Simulation summary

When an O vacancy with added F near the interface of monoclinic HfO2(001) on amorphous SiO2 (0.2 Å into the monoclinic HfO2 from interface 1) is calculated with r2SCAN (remark: one site in one model; the defect moves or rebonds away from this site; includes a wider rearrangement of the stack; its depth differs with its charge; not checked against measurements), the binding energy (positive if bound) relative to interstitial F 4.7 Å into the amorphous SiO2 (Fermi level at the VBM of monoclinic HfO2) is 2.03 eV, the binding energy (positive if bound) relative to interstitial F 4.7 Å into the amorphous SiO2 (Fermi level at mid-gap of monoclinic HfO2) is 2.03 eV and the binding energy (positive if bound) relative to interstitial F 4.7 Å into the amorphous SiO2 (Fermi level at the CBM of monoclinic HfO2) is 1.43 eV.